When tetragonal gallium monoxide (GaO) (space group P41212, #92) is calculated with r2SCAN, the Ga root mean square displacement (1D RMSD) at 0 K is 0.039 Å and the O root mean square displacement (1D RMSD) at 0 K is 0.060 Å.
We ran r2SCAN on orthorhombic Sn2Zr (space group Fddd, #70) and found that its Zr root mean square displacement (1D RMSD) at 0 K is 0.037 Å and its Sn root mean square displacement (1D RMSD) at 0 K is 0.037 Å.